Calculated properties

Task: estimate the GGA-PBE result for HfCoNi2Si4 (Pm) (-0.8% axial strain in the [100] direction).
Answer: density of states within about 0.2 eV of the Fermi level 0.514 states/eV per atom, energy relative to the unstrained cell 0.481 meV/atom and uniaxial stress, positive in tension -1.279 GPa

Q: What does GGA-PBEsol give for Ga2AsSb (P3m1) (constrained to the Al2AsSb lattice)?
A: The mean distance to the nearest neighbour is 2.520 Å and the mean distance from the Ga site to its 4 nearest neighbours is 2.568 Å.

Q: What does DFT-LDA give for Zr3Mo3C2N4 (P3m1)?
A: The volume is 11 Å³ per atom.

Task: estimate the GGA-PBE result for InGa2N2As (I-4m2).
Answer: density 5.886 g/cm³, mean distance to the nearest neighbour 2.151 Å, lattice constant a 3.615 Å, lattice constant c 15.42 Å and mean distance from the N site to its 4 nearest neighbours 2.139 Å

Task: estimate the PET-OMat-S+D3(BJ) (machine-learned potential) result for Cd2AsI (P3m1).
Answer: energy of formation -0.3 eV per atom

Q: What does GFN1-xTB (tight binding) give for a 2D form of tungsten disulfide (strained +1% along both in-plane axes)?
A: The energy relative to the unstrained cell is 2.405 meV/atom and the mean in-plane stress, positive in tension is 1.265 N/m.

Task: estimate the PET-OMat-S (machine-learned potential) result for Zn2SSe (P-4m2) (+1.5% biaxial (110) strain at constant perpendicular cell length).
Answer: energy relative to the unstrained cell 4.034 meV/atom and mean in-plane stress, positive in tension 1.913 GPa

Task: estimate the PET-OMat-S (machine-learned potential) result for Ba2ZrSnO6 (P4/mmm) (uniaxially strained by -3% along [001], zero transverse strain).
Answer: energy relative to the unstrained cell 12.66 meV/atom and uniaxial stress, positive in tension -9.524 GPa